Simulation summary

Calculations on ordered Sc0.125Ga0.875N (021) (Cm, no. 8) with r2SCAN meta-GGA yield a surface energy σ of 1.72 J m-2.
Calculations on 2H delafossite silver aluminate (10-10) with r²SCAN+U+rVV10 yield a surface energy σ of 1.27 J m-2.
Calculations on AgTlTe (001) (Pnma, no. 62) with r2SCAN meta-GGA yield a surface energy σ of 0.28 J m-2.
Calculations on the (110) surface of ZnGa2GeN4 (I-42m) with r2SCAN meta-GGA yield a surface energy σ of 1.99 J m-2.
With r2SCAN meta-GGA, we obtain for the (110) surface of Ta11MoSi24 (C2) a surface energy σ of 2.14 J m-2.
With r2SCAN meta-GGA, we obtain for Cu2YSb2 (010) (Cmcm, no. 63) a surface energy σ of 0.96 J m-2.
With r2SCAN meta-GGA, we obtain for TlRh2Sc (110) (Fm-3m, no. 225) a surface energy σ of 1.41 J m-2.
Calculations on LiSiB (311) (F-43m, no. 216) with r²SCAN+rVV10 (remark: may be polar) yield a surface energy σ of 2.19 J m-2.
With r2SCAN meta-GGA, we obtain for Ga2Pt4Ca (101) (P4_2/mnm, no. 136) a surface energy σ of 1.47 J m-2.
With r2SCAN meta-GGA, we obtain for In2Ni3O8 (201) (C2/m, no. 12) a surface energy σ of 1.15 J m-2.
With r2SCAN meta-GGA, we obtain for CuRuHf4 (311) (F-43m, no. 216) a surface energy σ of 2.13 J m-2.
With r2SCAN meta-GGA, we obtain for CdCs2Te2 (120) (Ibam, no. 72) a surface energy σ of 0.16 J m-2.
Calculations on spinel cadmium thioaluminate (311) (another termination) with r2SCAN meta-GGA (remark: perhaps lowered by a distortion) yield a surface energy σ of 0.63 J m-2.
Calculations on the (310) surface of tetragonal InTe (I4/mcm) with RPBE yield a surface energy σ of 0.05 J m-2.
With r²SCAN+rVV10, we obtain for Sn2CaF6 (001) (P-1, no. 2) a surface energy σ of 0.18 J m-2.
With r2SCAN meta-GGA, we obtain for the (112) surface of RuBe3 (I4/mmm) a surface energy σ of 2.32 J m-2.